Calculated properties

Formula; Space group; Case; Method; Result
monoclinic Co₂NbTe₃; P2₁/m; 2D form, layer count 1; HSEsol; "density of states within about 0.2 eV of the Fermi level 0.119 states/eV per atom; largest spin moment on one atom 1.950 μB"
monoclinic Cd₃PbS₄; Cm; (010) face, 6.3 Å slab; DFT-HSE06; theoretical band gap 2.53 eV
triclinic TlThTe₂Cl; P1̄; S-on-Cl substitution (SCl), 1 of 6 replaced; DFT-r2SCAN; "lattice constant a 4.527 Å; lattice constant b 9.340 Å; lattice constant c 9.548 Å; mean distance from the doped site to its nearest neighbour 2.530 Å; change in volume per atom -0.684 %"
trigonal manganese(II) fluorosulfate (MnS₂O₆F₂); P3̄; 2D form, 3-layer slab; LDA+U; cleavage energy 0.29 J/m2